According to PBEsol, tetragonal Tl2Te5 (No. 87) has an elastic constant C44 of 5.13 GPa and a polycrystalline longitudinal elastic wave velocity vl of 2.092 km s⁻¹.